Calculated properties

When manganese replacing silver at the pure edge (1/2)⟨110⟩ dislocation in cubic Ag (Fm-3m, #225) (b = 1/2⟨110⟩, line direction ⟨112⟩, slip plane (111), defect spacing of 9.9 Å along the line) is calculated with PBEsol, the Mn nearest-neighbour distance in bulk is 2.84 angstrom, the Lowdin charge of Mn, bulk is 0.43 e and the Hirshfeld-projected atomic moment of manganese at a bulk site, away from the dislocation is 4.02 Bohr magnetons.
When an In atom (bonded to 5 O; 3.55 Å from the defect) at an O vacancy holding one H (charge +1; as H on metal; the missing O was bonded to 3 In and 1 Ga; nearest metals Ga at 1.9 Å, In at 2.3 Å, In at 2.5 Å, In at 2.8 Å and In at 3.5 Å) in In-Ga-Zn oxide (amorphous, 10:1:1 metal atomic ratio) is calculated with LAK on r2SCAN geometries (remark: such values missed their lab check, which had only other elements; a learned potential made the glass), the ¹¹⁵In NQCC (C_Q) is -353 MHz.
When an O atom (bonded to 2 Ga and 1 Zn; 2.42 Å from the defect) (the lower in coupling of 2 such) at interstitial H (charge -1; as a hydroxyl; nearest metals Ga at 2.5 Å, Zn at 2.6 Å, Ga at 2.7 Å, Zn at 2.8 Å and Ga at 3.0 Å) in a-GaZnO (Ga:Zn = 5:1) is calculated with r2SCAN (remark: such values missed their lab check; a learned potential made the glass; metals trap two of the electrons), the ¹⁷O quadrupolar coupling constant C_Q is 4.56 MHz and the asymmetry η_Q of the quadrupole coupling tensor is 0.82.
We ran PBEsol ΔSCF on HSE06 geometries on a Si atom (bonded to 1 H at 1.51 Å and 3 N at 1.68 to 1.78 Å; 2.3 Å from the defect's centre; 2.1 Å into the amorphous Si3N4 from the interface at the metal face (0001) of Al0.25Ga0.75N) at interstitial H (charge +1; 1.8 Å into the amorphous Si3N4 from the interface at the metal face (0001) of Al0.25Ga0.75N) in a stack of Si3N4/Al0.25Ga0.75N (polar faces) (remark: atoms' shifts narrowly missed their lab check; one small model of the interface; includes a wider rearrangement of the stack; a bond of the stack has broken; the frozen core made Si's shifts 12% too large in test molecules) and found that its ΔBE (Si 2p, same atom, with defect minus without) is -1.25 eV, its Si 2p binding-energy shift excluding final-state screening, vs. the same atom with no defect is -1.43 eV and its contribution of final-state screening to the silicon 2p XPS shift compared with the same atom without the defect is 0.18 eV.
We ran HSE06-D3(BJ)//r2SCAN+rVV10 on the etch step (*Ge)GeCl3 + Cl2(g) → *GeCl + GeCl4(g) (Cl2 breaking the last Ge-Ge back bond; once the site has reacted with 2 HCl) on H-Ge(111) surface with each top Ge atom singly terminated (computational cell spanning 1.25 nm² in the surface plane) (remark: its k-points omit Γ, so the gap may be too wide; may include the relief of strain in an etched pit) and found that its computed E_g (thin slab with surface states, after the step, any gaseous product desorbed) is 1.89 eV, its highest occupied eigenvalue of the reacted slab, referenced to the vacuum level, with no gas-phase products present is -5.14 eV and its E_LUMO − E_vac of the slab (after the step, any gaseous product desorbed) is -3.25 eV.
We ran DD-PBE0 on HSE06 geometries on the Cu(i)–Sc(Hf) center in baddeleyite-type HfO2 (charge -1, spin 1/2, about C1 symmetry, nucleus: Sc with 7 O at 2.11 to 2.31 Å and 1 Cu at 2.58 Å, part of the defect, 2.58 Å from the atom with the most spin) (remark: not checked against measurements; this charge is never the stable one; the sign means little, as η is near 1) and found that its eQV_zz/h at the ⁴⁵Sc nucleus is 10.5 MHz.
We ran r2SCAN on an As dangling bond (backed by one As, one Ga and one In) with added Cl near the interface of Al2O3 on As-terminated In0.5Ga0.5As(001) (1.3 Å into the In0.5Ga0.5As from interface 2, the lower As-terminated (001) face of In0.5Ga0.5As against Al2O3) (remark: one site in one model; the site was built around H, so may be tight; a lower structure may be missing; the passivant doesn't stay bonded at the defect; the defect moves or rebonds away from this site; not checked against measurements) and found that its binding energy E_b referenced to an isolated Cl atom, positive for a bound state, with the defect charge unchanged at -1 is 2.51 eV, its chlorine binding energy referenced to the free atom (Fermi energy at the In0.5Ga0.5As valence-band maximum, positive if favourable) is 2.51 eV, its binding energy relative to an isolated Cl atom with the Fermi level at midgap of In0.5Ga0.5As (positive = bound) is 2.51 eV and its energy gain on capture of a neutral Cl atom from vacuum (Fermi level at the In0.5Ga0.5As conduction-band minimum, positive if exothermic) is 2.51 eV.
We ran RPBE ΔSCF on r2SCAN+rVV10 geometries on a B atom (bonded to 3 C, and to O of the surface) of intact adsorbed BMe3 on Ir(111), with a quarter layer of O in fcc hollows (2×2) (coverage 0.98 per nm²) (remark: not checked against measurements) and found that its core-level B 1s binding-energy shift (relative to B bonded to 3 C in gaseous BMe3, after adding the adsorbate-free surface's work function) is -2.76 eV.
When an O vacancy with added F near the GeO2/Ge(001) interface (in the amorphous GeO2, 0.4 Å away from interface 1) is calculated with HSE06 (remark: one site in one model; not checked against measurements), the F binding energy (positive if bound) relative to interstitial F 4.5 Å into amorphous GeO2, Fermi level at the VBM of Ge is 1.88 eV, the F dissociation energy to an interstitial site 4.5 Å into a-GeO2, E_F at the germanium midgap (positive if bound) is 1.21 eV and the fluorine binding energy relative to the interstitial 4.5 Å inside amorphous GeO2, with the Fermi level at the germanium conduction band minimum (positive if bound) is 0.80 eV.
When the aqueous oxidation of the Si-Si bond of SiF2-Si on an edge of a ten-atom cage cut from silicon and capped with H, as on a (100) face (a cluster model of silicon) by H2O2 with HCl (3 further explicit waters, etchant at 1 mol/L, its parts already together, multistep oxidation) is calculated with ωB97M-V/C-PCM//B3LYP-D4 (remark: this method missed its lab check), the Gibbs energy of activation at 25 °C taken as the largest increase from the reactants or any preceding minimum is 89.0 kJ mol⁻¹ and the log10 k (Eyring, per bond, k in s⁻¹, 25 °C, 1 M preassociated etchant) is -2.8.
We ran r2SCAN molecular dynamics on the recoil ejection of O from the surface of rearranged form of bare monoclinic ZrO2(001) (kick along the outward normal to the O atom, which has 3 O-Zr bonds to the surface and lies 1.62 Å below the highest atom, 1.07 nm² cell at 0 K) (remark: not checked against measurements) and found that its recoil energy threshold is 12.1 eV and its ratio of the recoil energy threshold to the removal energy with atoms held fixed is 1.26.
When Nb 3-atom cluster on dimerized Si(100)-(2×1) carrying a single H on every dimer atom (lowest-energy isomer located, incl. any surface reaction) is calculated with PBEsol (remark: the same calculation in r2SCAN+rVV10 missed its lab check; an atom lies within the surface; it reacts with the surface, and a lower structure may well be missing), the E_f/atom, referenced to the bulk metal is 1.27 eV.
When the surface step Al(C2H5)Cl2* → AlCl2* + C2H5* on Al-terminated ZrAl3(110) with the D0₂₃ structure is calculated with harmonic transition-state theory on RPBE//rev-vdW-DF2 (remark: no saddle was found on the path), the log10 of the forward rate constant in s⁻¹ at 200 °C is 8.7, the log10 of the forward rate constant in s⁻¹ at 300 °C is 9.5, the log10 of the forward rate constant in s⁻¹ at 400 °C is 10.1, the log10 of the reverse reaction rate per site in s⁻¹ at unit coverages and 300 °C is 10.2 and the log10 of the reactive sticking coefficient at 300 °C is -0.1.
We ran r2SCAN on migration of the Mg interstitial in hexagonal MoP (P-6m2, #187) and found that its Bader charge on Mg at the saddle point is 1.53 e, its Mg magnetic moment at the saddle point is 0 Bohr magnetons, its transition-state relaxation volume is 17.7 Å^3, its shortest Mg-P interatomic distance at the saddle point is 2.26 angstrom and its shortest Mg-Mo interatomic distance at the saddle point is 2.46 angstrom.
When the point defect Co(Ga) in wurtzite GaN (P63mc, #186) (q = +2, without phonon-carrier scattering, orientational average) is calculated with PBEsol (partly with r2SCAN force constants) + T-matrix and Boltzmann transport (remark: the same calculation in r2SCAN missed its lab check on dopants that give free carriers; the defect's scattering is probably a little low; the change in the bonds probably reaches beyond the atoms calculated; from a small supercell, whose images affect the defect strongly), the threshold defect concentration (10% decrease in lattice thermal conductivity κ_lat, 300 K) is 1.4e+19 per cm³ and the threshold defect concentration (50% decrease in lattice thermal conductivity κ_lat, 300 K) is 3.6e+20 per cm³.
We ran r2SCAN+rVV10 on w-ZnO:Ca with Ca at 25% of cation sites ((0001) film, +3% biaxial strain, one Zn36Ca12O48 SQS, single-domain) (remark: this method missed its lab check) and found that its d33,f along the film normal is 18.06 pm/V.
We ran a collision-limit estimate on ωB97M(2)//PBE0-D3(BJ) on the gas-phase reaction MoCl5(AsH3) → MoCl5 + AsH3 (remark: not checked against measurements) and found that its log10 k_∞ (s⁻¹), upper bound, 200 °C is 11.7 and its log10 k_∞ (s⁻¹), upper bound, 300 °C is 12.7.
When an O atom (bonded to 2 In and 2 Ga; to 1 In and 2 Ga without the defect; 3.08 Å from the defect) at an O vacancy holding one H (charge +1; as H on metal; the missing O was bonded to 2 Ga and 1 Zn; nearest metals Ga at 1.7 Å, Zn at 2.2 Å, Ga at 2.2 Å, Zn at 2.8 Å and Ga at 3.2 Å) in In-Ga-Zn oxide (amorphous, 2:3:1 metal atomic ratio) is calculated with r2SCAN (remark: not checked against measurements; a learned potential made the glass; includes a lasting rearrangement of the glass; without the cell's charged background, about 0.2 eV higher per unit of positive charge; with the core hole its sign may differ), the O 1s BE shift (initial state only) vs. mean O BE of the defect-free film is 0.36 eV and the O 1s BE shift (initial state only, same atom, defective minus pristine) is 0.29 eV.
We ran PBE0-D3(BJ) on r2SCAN+rVV10 geometries on the reaction As-Se + HF → As-F + H-Se of one molecule with one As-Se bond in amorphous-phase As2Se3 (average of 3 typical bonds) (remark: barely checked against measurements; a learned potential made the glass; probably about 0.2 eV too low, to judge by coupled cluster on molecules; at some sites a higher saddle may lie on the way) and found that its ΔE‡ (relative to the separated gas molecule and glass) is 1.21 eV and its energy barrier relative to the most stable pre-reaction complex at the bond is 1.53 eV.
When the etch step (*Sb)2(*SbCl)GaCl → the surface without it + GaCl(g) (GaCl leaving; once the site has reacted with 1 Cl2) on pristine GaSb(110) surface (simulation cell with a 1.58 nm² cross-section parallel to the surface) is calculated with r2SCAN+rVV10, the ΔZPE of reaction with the products at infinite separation is -0.05 eV.
We ran CCSD(T) with measured sublimation enthalpies on the reaction Ni(Me-amd)2(g) + 8 N2O(g) → Ni(s) + 4 CO2(g) + 4 HCN(g) + 7 H2(g) + 8 N2(g) (Me-amd: N,N'-dimethylacetamidinate) and found that its 298 K reaction enthalpy is -19.17 eV.
We ran HSE06 on the La(Hf)–F(O) center in ordered Hf0.5Zr0.5O2 (Pc, #7) (polar orthorhombic phase, Hf and Zr in alternate (001) planes, charge -1, spin 1/2, on the O site with 1 Hf and 2 Zr at a mean 2.11 Å, about C1 symmetry, nucleus: Hf with 7 O at 2.05 to 2.25 Å, 3.21 Å from the atom with the most spin) (remark: hardly checked against measurements for such a metal; the isotropic part lacks core polarization) and found that its A_iso(¹⁷⁷Hf) is -7.26 MHz and its dipolar ¹⁷⁷Hf hyperfine coupling constant T (A∥ = a_iso + 2T) is 3.74 MHz.
We ran PBEsol on r2SCAN geometries on migration of the Re interstitial in hexagonal TiB2 (P6/mmm, #191) (remark: not checked against measurements; may not be converged with the cell's size) and found that its formation energy of the highest transition state for Re migration, referenced to bulk Re is 13.60 eV.
When C interstitial near the amorphous Al2O3/amorphous InGa3Zn2O8 interface (0.8 Å into the amorphous InGa3Zn2O8 from interface 2, bonded to 1 Ga + 2 O at charge +2, bonded to 1 Ga + 1 In + 1 O at charge 0) is calculated with r2SCAN (remark: one site in one model; includes a wider rearrangement of the stack; the same calculation in HSE06 missed its lab check), the U_eff = E(q+1) + E(q−1) − 2E(q) at q = +1 is -1.01 eV.